Simulation summary

Task: estimate the r2SCAN+rVV10 result for C8H7Br3N2O3 (P-1).
Answer: closest H–O contact distance 0.97 angstrom, closest H–N contact distance 1.01 angstrom, closest C–H contact distance 1.09 angstrom, closest C–O contact distance 1.21 angstrom, closest C–N contact distance 1.35 angstrom and NN C–C separation 1.38 angstrom

Task: estimate the r2SCAN+U result for TiRh2CoO6 (R3).
Answer: closest Ti–O contact distance 1.90 angstrom, closest Co–O contact distance 1.99 angstrom and closest Rh–O contact distance 2.03 angstrom

Q: What does r2SCAN+rVV10 give for NpO8I2 (P2_1/c)?
A: The closest Np–O contact distance is 1.76 angstrom and the closest I–O contact distance is 1.80 angstrom.

Q: What does DFT (r2SCAN) give for Mo2Ti3Zr (P4/mmm)?
A: The closest Ti–Mo contact distance is 2.65 angstrom and the closest Zr–Ti contact distance is 3.05 angstrom.

Q: What does r2SCAN+U give for FeCu2O4 (Imma)?
A: The closest Cu–O contact distance is 1.93 angstrom and the closest Fe–O contact distance is 2.00 angstrom.

Task: estimate the DFT (r2SCAN) result for Zr2CoS4 (Cm).
Answer: closest Co–S contact distance 2.18 angstrom and closest Zr–S contact distance 2.54 angstrom

Q: What does DFT (r2SCAN) give for Zn8CuRh2 (Immm)?
A: The closest Cu–Zn contact distance is 2.40 angstrom, the NN Zn–Zn separation is 2.53 angstrom and the closest Rh–Zn contact distance is 2.54 angstrom.

Task: estimate the DFT (r2SCAN) result for TiHfMg2 (R3m).
Answer: closest Hf–Ti contact distance 2.90 angstrom, closest Mg–Ti contact distance 3.08 angstrom and NN Mg–Mg separation 3.12 angstrom

Q: What does DFT (r2SCAN) give for Rb7N12Cl (R-3)?
A: The NN N–N separation is 1.17 angstrom, the closest Rb–N contact distance is 2.95 angstrom and the closest Rb–Cl contact distance is 3.34 angstrom.

Q: What does r2SCAN+rVV10 give for UKH2Br8 (P-1)?
A: The closest H–Br contact distance is 1.45 angstrom, the closest U–Br contact distance is 2.68 angstrom and the closest K–Br contact distance is 3.25 angstrom.

Q: What does DFT (r2SCAN) give for Al2Mo (Cmcm)?
A: The NN Al–Al separation is 2.60 angstrom and the closest Mo–Al contact distance is 2.63 angstrom.

Q: What does r2SCAN+rVV10 give for KFr3H4 (Cmmm)?
A: The closest K–H contact distance is 2.96 angstrom and the closest Fr–H contact distance is 3.12 angstrom.

Task: estimate the r2SCAN+rVV10 result for B3N3H6Cl6 (Pnma).
Answer: closest N–H contact distance 1.02 angstrom, closest B–N contact distance 1.56 angstrom and closest B–Cl contact distance 1.84 angstrom

Q: What does r2SCAN+rVV10 give for K2AgLaCl6 (P21/c)?
A: The closest Ag–Cl contact distance is 2.71 angstrom, the closest La–Cl contact distance is 2.77 angstrom and the closest K–Cl contact distance is 3.10 angstrom.

Task: estimate the DFT (r2SCAN) result for CuNi4Y2Sb3 (P-4m2).
Answer: closest Ni–Sb contact distance 2.43 angstrom, closest Ni–Cu contact distance 2.45 angstrom and closest Y–Sb contact distance 3.20 angstrom

Q: What does r2SCAN+U give for BaMn3B4O12 (R32)?
A: The closest B–O contact distance is 1.36 angstrom, the closest Mn–O contact distance is 1.88 angstrom and the closest Ba–O contact distance is 2.58 angstrom.

Q: What does DFT (r2SCAN) give for PbMnRh2 (Fm-3m)?
A: The closest Rh–Mn contact distance is 2.75 angstrom and the closest Rh–Pb contact distance is 2.75 angstrom.

Q: What does DFT (r2SCAN) give for AlAu4Cu5 (P-1)?
A: The closest Au–Al contact distance is 2.60 angstrom, the NN Cu–Cu separation is 2.62 angstrom and the closest Cu–Au contact distance is 2.64 angstrom.

Task: estimate the DFT (r2SCAN) result for CaHfCu10 (Pmmm).
Answer: NN Cu–Cu separation 2.39 angstrom, closest Hf–Cu contact distance 2.77 angstrom and closest Ca–Cu contact distance 2.89 angstrom

Q: What does DFT (r2SCAN) give for TaInLi4O6 (C2)?
A: The closest Ta–O contact distance is 1.98 angstrom, the closest Li–O contact distance is 2.08 angstrom and the closest In–O contact distance is 2.15 angstrom.

Q: What does r2SCAN+U give for V3SrRb2F12 (C2/m)?
A: The closest V–F contact distance is 1.91 angstrom, the closest Sr–F contact distance is 2.38 angstrom and the closest Rb–F contact distance is 2.85 angstrom.

Task: estimate the r2SCAN+rVV10 result for Rb2CdGeCl6 (Fm-3m).
Answer: closest Cd–Cl contact distance 2.59 angstrom, closest Ge–Cl contact distance 2.60 angstrom and closest Rb–Cl contact distance 3.67 angstrom

Task: estimate the DFT (r2SCAN) result for Rh2CrS4 (P4_122).
Answer: closest Rh–S contact distance 2.27 angstrom and closest Cr–S contact distance 2.38 angstrom

Task: estimate the DFT (r2SCAN) result for Pr2Rh3Si (R-3m).
Answer: closest Rh–Si contact distance 2.57 angstrom and closest Pr–Rh contact distance 2.93 angstrom